Calculated properties

We ran HSE06 on a thin (10-10)-oriented layer of PdAuSb2 (≈15 Å thick, Sb → Sn substitution at the outermost Sb sites) and found that its work function is 4.25 eV. We ran PBEsol on the (100) face of V7Rh (space group I4/mmm) (film 8.4 angstroms in thickness) and found that its work function is 4.73 eV. We ran HISS on the (110) face of MgIr2In (space group Fm-3m) (film 6.7 angstroms in thickness) and found that its work function is 4.61 eV. When the (001) face of ScW (space group P4/nmm) (film 22.5 angstroms in thickness) is calculated with HSE06, the work function is 2.95 eV. We ran MS0 on the (10-10) surface of LaRhIn (space group P-62m) (19.6 Å film) and found that its work function is 2.78 eV. We ran HISS on the (100) surface of ZrAgAl (space group Cmcm) (9.3 Å film) and found that its work function is 3.54 eV. We ran r2SCAN on the (110) face of Ag3CuAl2 (space group P4mm) (film 8.6 angstroms in thickness) and found that its work function is 4.38 eV. When the (001) face of Sr3Au2Sn2 (space group C2/m) (film 22.7 angstroms in thickness) is calculated with HSE06, the work function is 3.40 eV. We ran PBEsol on the (10-10) face of Zr2VC (space group P6_3/mmc) (film 11.1 angstroms in thickness) (remark: doubtful) and found that its work function is 3.60 eV. When the (110) face of Zr3InC (space group C2/m) (film 8.4 angstroms in thickness) is calculated with r2SCAN, the work function is 3.40 eV. We ran HSE06 on the (001) face of NiCu (space group I4_1/amd) (film 12.2 angstroms in thickness) (remark: doubtful) and found that its work function is 4.16 eV. We ran vdW-DF-cx on the (11-20) face of PdTe (space group R3m) (film 11.0 angstroms in thickness) and found that its work function is 4.86 eV. We ran vdW-DF2 on the (010) face of Ta5Ru (space group Cmmm) (film 20.5 angstroms in thickness) and found that its work function is 4.95 eV. We ran r2SCAN on the (110) surface of Hf3Mn2Pd (space group P4/mmm) (4.5 Å film) and found that its work function is 4.08 eV. We ran HSE06 on the (110) face of LaYRuPd (space group F-43m) (film 9.9 angstroms in thickness) and found that its work function is 3.21 eV. When the (010) face of Ba2CaTaO6 (space group C2/m) (film 5.9 angstroms in thickness) is calculated with HSE06, the work function is 5.80 eV.